Computed values

formula	space group	system	method	remark	result
single adsorbed manganese atom on (111)-oriented rhodium strained 3% in biaxial tension	-	-	transition-state theory on r2SCAN+rVV10 with PBEsol's prefactor	not checked against measurements; the slab's magnetism may be an artefact	single-path hopping rate in the most favourable direction at 25 °C 1.7e+10 s⁻¹; single-path hopping rate in the most favourable direction at 100 °C 4.6e+10 s⁻¹
zinc blende AlN with Sr on 8.33% of the cation sites and Zr on 8.33% of the cation sites	-	stress-free, one quasi-random Al40Sr4Zr4N48 cell	DFT-PBEsol	not checked against measurements	E − E_wz 49.1 meV per formula unit
titanium occupying one molybdenum site in a single layer of 2H-MoS2 in vacuum with both in-plane lattice constants expanded by 4%	-	-	r2SCAN+rVV10	not checked against measurements	E^f[D^0] with hcp Ti and bcc Mo as reservoirs -1.00 eV
clean (110) facet of NiAl	-	ordered monolayer of the carboxylic acid C13H23F3O2 (R-COOH → RCOO* + ½ H2, R = 12,12,12-trifluorododecyl)	r2SCAN+rVV10 on rev-vdW-DF2 geometries	this kind of calculation missed its lab check	surface density that minimises the energy per adsorbed molecule (2.89, 3.46 and 4.33 compared) 4.33 molecules/nm²
Sc in place of one Si atom in the top plane of the Ni/Si-terminated NiSi(010) surface	-	axes b < a < c	RPBE on rescaled rev-vdW-DF2 geometries	the same calculation in rev-vdW-DF2 missed its lab check on pure metals	formation energy of substitutional Sc on the Si site (referenced to the elemental solids) -0.91 eV; energy of segregation from the corresponding site 5.0 Å deep to this site (negative if favorable) -1.28 eV
cleavage of the Si-H bond of SiH(GeH3)2-H (a cluster model of SiGe) by HF2⁻ with NH4⁺ in aqueous solution	-	3 further explicit waters, etchant at 1 mol/L, its parts already together, associative path	ωB97M-V/C-PCM//B3LYP-D4	this method missed its lab check	free energy of the pre-reaction complex with respect to the isolated reactants at 25 °C 47.3 kJ/mol; free energy of activation from the separated reactants to the first transition state at 25 °C (Si–F bond formation with 2 hydrogen transfers) 81.1 kJ/mol; ΔG(INT) vs. separated reactants (adduct, 25 °C) 64.9 kJ/mol; G_rel of the second TS (Si–H bond rupture with H transfer, 25 °C, zero at the isolated reactants) 90.6 kJ/mol; free energy of the product complex with respect to the isolated reactants at 25 °C -42.9 kJ/mol
adsorbed cyclo-CH2CH2CH2CH2CH2CH2CH2CH2 on the (111) surface of platinum	-	-	optB88-vdW//rev-vdW-DF2	the same calculation in rev-vdW-DF2 missed its lab check on binding energies	harmonic Gibbs free energy of adsorption at 10 Pa and 200 °C 0.21 eV; harmonic Gibbs free energy of adsorption at 10 Pa and 300 °C 0.47 eV; harmonic Gibbs free energy of adsorption at 10 Pa and 400 °C 0.72 eV
cubic yttrium oxide	Ia-3	iron substitutional on yttrium (Fe_Y), on the Y site with 6 O neighbours at a mean 2.28 Å, net spin 4 μB at charge +1 and 5 μB at charge 0	DD-r2SCAN	-	generalised configuration coordinate offset ΔQ between the +1 and 0 charge states 2.26 amu^½ Å; largest single-atom relaxation between charge states +1 and 0 0.19 Å
bare Co(0001)	-	band of the symmetric Co-F stretch of F bonded to two Co and Mo (mixed with the Mo-F stretch of F bonded to two Co and Mo; 2 modes per cell) at the reacting site after the step MoF6 → MoF5* + F*, 0.8 nm² cell	r2SCAN+rVV10	not checked against measurements; the product may have lower forms	out-of-plane IR intensity per cell 4.2 km/mol
abstraction reaction BBr3 + GeH3 → BBr2 + GeH3Br in the gas phase	-	-	transition-state theory with Eckart tunneling on CCSD(T)//ωB97X-D3(BJ)	this method's rates of abstraction were about tenfold off measurements; its basis overbinds saddles with such heavy atoms, so the barrier is probably too low	log₁₀ of the rate coefficient in cm³ molecule⁻¹ s⁻¹ at 100 °C in the high-pressure limit -23.1; log₁₀ of the rate coefficient in cm³ molecule⁻¹ s⁻¹ at 200 °C in the high-pressure limit -21.1; log₁₀ of the rate coefficient in cm³ molecule⁻¹ s⁻¹ at 300 °C in the high-pressure limit -19.7; log₁₀ of the rate coefficient in cm³ molecule⁻¹ s⁻¹ at 400 °C in the high-pressure limit -18.8
substitutional W on a Ti site at the C54 TiSi2(001)/Ru(0001) coincidence interface	-	one solute atom per 0.79 nm², matched at 1:3 surface cells, rotated by 29.9°, Ru strained by 2% and 1.4%, with a the shortest axis and c the longest	RPBE	the same calculation in r2SCAN missed its lab check; an idealized interface, with no sites tried inside the Ru; the conductor would break within itself first	Rice-Wang change in work of separation per solute atom, solute on the TiSi2 fracture surface (negative if embrittling) 0.00 eV
gaseous Si(nBu)Cl3	-	name: butyltrichlorosilane	binary-encounter-Bethe (BEB) theory on G0W0 levels//ωB97X-D3(BJ)	not checked against measurements	total ionisation cross section σ_ion for 12 eV electrons 0.115 Å²; total ionisation cross section σ_ion for 15 eV electrons 2.61 Å²; total ionisation cross section σ_ion for 20 eV electrons 8.43 Å²; total ionisation cross section σ_ion for 30 eV electrons 16.6 Å²; total ionisation cross section σ_ion for 50 eV electrons 23.1 Å²; total ionisation cross section σ_ion for 70 eV electrons 24.2 Å²
β-Si3N4	P63/m	Hf on Si's site next to Si on N's site, charge 0, spin 1/2, on the N site with 3 Si at a mean 1.74 Å, about C1 symmetry, nucleus: N with 4 Si at 1.80 to 2.03 Å, 2.03 Å from the atom with the most spin	DFT-HSE06	-	smallest-magnitude principal value of the ¹⁴N hyperfine tensor -0.22 MHz; ¹⁴N principal hyperfine coupling constant (middle by magnitude) 0.58 MHz; largest-magnitude principal value of the ¹⁴N hyperfine tensor 7.60 MHz; core spin-polarisation contribution to the ¹⁴N Fermi contact term -1.90 MHz
individual ruthenium atom adsorbed on the (111) surface of nickel under an equibiaxial compressive strain of 1.5%	-	-	transition-state theory on RPBE	not checked against measurements; only a scale, as the barrier is under 3 kT	single-path hopping rate in the most favourable direction at 25 °C 1.9e+11 s⁻¹; single-path hopping rate in the most favourable direction at 100 °C 3.1e+11 s⁻¹; single-path hopping rate in the most favourable direction at 250 °C 5.3e+11 s⁻¹; single-path hopping rate in the most favourable direction at 400 °C 7.1e+11 s⁻¹
clean (-111)-oriented monoclinic ZrO2 surface	-	surface Zr atom (bonded to 6 O, and to Cl of the adsorbate; 1.3 Å below the adsorbate-free surface's top heavy atom) beside intact adsorbed AlMe2Cl, coverage 0.75 per nm²	HSE06 ΔSCF on r2SCAN+rVV10 geometries	its lab check passed, but had no case like this; less sure for a transition metal in a compound	zirconium 3d5/2 core-electron binding energy shift (ΔCEBE) from the same level in the substrate 0.10 eV
Al3Ru2	I4/mmm	calcium substitutional on aluminum (Ca_Al), the lowest of the inequivalent sites, rich limits set by the pure elements or spontaneous vacancies, ignoring other compounds	RPBE on r2SCAN geometries	not checked against measurements	heat of solution of bulk calcium at the Ru-rich limit 1.78 eV; heat of solution of bulk calcium at the Al-rich limit 2.90 eV
interstitial O in amorphous In-Ga oxide (In:Ga = 1:5)	-	at a site where it rests at charge 0 as a peroxide ion, with O bonded to Ga at 1.97 Å, Ga at 2.01 Å, and O bonded to Ga at 1.95 Å, In at 2.23 Å	DFT-HSE06	a learned potential made the glass; not checked against measurements, and a related check on crystals missed; a single hole may be bound too weakly; one site in one model	double acceptor level (-/2-) below E_c 1.78 eV; double acceptor level (-/2-) above E_v 1.41 eV
reaction Ti(N(CH3)2)2Cl2* → Ti(N(CH3)2)2Cl* + Cl* on Al-terminated Al3Ti(110) precovered with 17.9 Ti per nm²	-	1.4 nm² cell	rev-vdW-DF2	this method missed its lab check on clean surfaces' barriers; the surface itself rearranges; the program warned about an electronic state; the layer rearranges into a lower form than its reference	ΔE_a,app (covered − clean), with gas-phase reference states -4.12 eV
amorphous SiO2 surface with 4.1 OH groups per nm²	-	band of the Si-O stretch of OH bonded to Mo and Si (mixed with the Si-O stretch of OH bonded to Si; one mode per cell) at the reacting site before the step O-H* + O-MoOCl3* → (O)2MoOCl2* + HCl (earlier: MoOCl4 binds at O-H and loses Cl as HCl), 1.5 nm² cell	DFT-PBEsol	not checked against measurements; one small patch, and a learned potential made the glass	out-of-plane IR intensity per cell 30 km/mol
amorphous In-Zn oxide (In:Zn = 1:2)	-	In atom (neighbours O at 2.12, 2.14, 2.15, 2.30 and 2.34 Å; nearest metal Zn at 3.18 Å), defect-free, quenched sample 7	DFT-r2SCAN	not checked against measurements; a learned potential made the glass	In 1s binding energy shift without final-state effects, relative to the In average in the defect-free film 0.53 eV
Y on Hf's site in a stack of monoclinic HfO2(010) between TiN(001) electrodes with 3.7 more O per nm²	-	2.8 Å from the electrode's outer plane at interface 1, at a site bonded to 6 O, 9.4×10¹³ per cm²	DFT-r2SCAN	one site in one model; only its sign was checked against measurements	ΔΦ_e, positive for increasing effective work function 0.22 eV
missing oxygen atom with 2 added hydrogen atoms near the Si(001)/HfO2 interface	-	1.1 Å into the amorphous HfO2 from interface 1, the upper (001) face of Si against HfO2	DFT-HSE06	one site in one model	total spin magnetization in charge state 0 0.00 μ_B
Re (rhenium)	P6_3/mmc	dissolved Zn	optB86b-vdW on r2SCAN geometries	the same calculation in r2SCAN missed its lab check on differences between solutes	activation energy for vacancy-mediated diffusion at equilibrium, referenced to the most stable site 4.91 eV
polar o-ZrO2 with 6.25% of the cations replaced by Lu and 1.56% of the O sites left vacant as compensation	-	(111) film at +2% biaxial strain, one quasi-random Zr30Lu2O63 cell, uniform polarization reversal with oxygen crossing the cation planes, through Pbcm	HSE06 on r2SCAN+rVV10 geometries	-	computed E_gap (at the transition state) 4.58 eV